Computed values

A Mg interstitial defect in L10 CoPt (P4/mmm) was studied in r2SCAN (remark: with the framework broken), where its binding energy of one added Mg atom equals -1.00 eV.
A Mg interstitial defect in VP₄ (C2/c) was studied in r2SCAN, where its binding energy of one added Mg atom equals -1.17 eV, its voltage for one added Mg atom equals -0.58 V, its volume that one added Mg atom takes up equals 5.2 Å³ and its change of the cell's net moment with one Mg atom added equals 0.64 μB.
A Mg interstitial defect in Sr₄Bi₆O₁₉ (I23) was studied in r2SCAN (remark: with one Bi atom pushed out of its site, with the framework broken), where its binding energy of one added Mg atom equals 5.05 eV.
Within r2SCAN, interstitial Mg in Pd5Al2Si (Pbam) (remark: with one Al atom pushed out of its site, with the framework broken) is found to have a binding energy of one added Mg atom of -1.32 eV.
Within r2SCAN, a Mg interstitial defect in Ta₄N₅ (I4/m) is found to have a binding energy of one added Mg atom of 0.27 eV, a voltage for one added Mg atom of 0.14 V, a volume that one added Mg atom takes up of 4.5 Å³ and a change of the cell's net moment with one Mg atom added of 0.00 μB.